Simulation summary

Ti₂TeSe₆ (C2/m)
functional: LDA
computed E_gap: 0.00 eV

C54 titanium disilicide (Fddd), vanadium-for-Si substitution, on 1 of 24 sublattice sites
functional: r2SCAN+SOC
density of states N(E) averaged over approximately E_F ± 0.4 eV: 0.419 states/eV per atom

Nb4BC7 (P-6m2)
functional: HSE06
remark: doubtful: the cell and its end members may not have kept one structure
enthalpy of mixing ΔH_mix from the P63/mmc end members NbB₂ and NbC₂: -69.61 meV per atom

Cu₃Pt₉B₅ (P6̄2m), neutral Cu vacancy, cell size N_atoms = 34
functional: HSE06
density of states N(E) averaged over approximately E_F ± 0.4 eV: 0.162 states/eV per atom

CoRaTeO₆ (P312), neutral interstitial Ne, cell size N_atoms = 27
functional: HSE06
net spin magnetic moment per cell: 3 μB
maximum local spin moment: 1.058 μB

HgMnC₄N₄Se₄ (P1), S-for-Se substitution, on 1 of 8 sublattice sites
functional: LC-ωPBE
computed largest energy gap near the Fermi level: 8.095 eV
computed energy separation between the highest filled and lowest empty states: 8.095 eV
net spin magnetic moment per cell: 10 μB
maximum local spin moment: 4.207 μB

magnesium telluride (R3m), Bi-for-Te substitution (site 1 of 3), on 1 of 21 sublattice sites
functional: r2SCAN+D3(BJ)
remark: doubtful: it includes the strain energy of another functional's geometry
substitutional energy: 2.91 eV

Zn₄SSe₃ (P3m1), neutral Se vacancy (site 3 of 3), 32-atom supercell, elemental reference states
functional: MS0
remark: doubtful: it includes the strain energy of another functional's geometry
formation energy E_f: 3.81 eV

Al₄Ag(101) (I4/mmm), 11.4 Å slab
functional: mBEEF
remark: doubtful: it includes the strain energy of another functional's geometry
surface energy: 0.97 J/m2

Bi₂MgBa₂(100) (Cmc2₁), 9.9 Å slab
functional: HSEsol
computed E_gap: 0.80 eV

β-lithium orthotantalate, Ge-for-Ta substitution, on 1 of 4 sublattice sites
functional: vdW-DF2
remark: doubtful: it includes the strain energy of another functional's geometry
substitutional energy: 7.64 eV

Ca2Ni4InSb3 (C222), Sr substituting for Ca, 1 in 6
functional: r2SCAN+SOC
density of states N(E) averaged over approximately E_F ± 0.4 eV: 0.534 states/eV per atom